DFT results

formula; symmetry; method; result
In2NdLaO2; Imma, #74; SevenNet-0 (machine-learned potential); "G_Hill 16.15 GPa; Young's modulus E in the Hill approximation 44.26 GPa; highest zone-center phonon frequency of the computed cell 408.1 cm^-1; energy of mixing ΔE_mix (reference states: LaInO and NdInO, both in space group P4/nmm) 3.611 meV atom⁻¹; Poisson's ratio (Hill) 0.370; vL (polycrystal) 3.472 km/s"
RuTa; P4/nmm, #129; SOGGA11; "density of states within about 0.2 eV of the Fermi energy 0.874 states/eV per atom; Fermi-surface average of vF 3.251 10⁵ m/s"